Computed values

AgGaTe2 (I-42d), -2.25% uniaxial strain along [110] by DD-RSH-CAM -> theoretical minimum direct band gap 1.384 eV [observed: unstrained AgGaTe2 (chalcopyrite, I-42d): band gap 1.32 eV (298 K, direct)]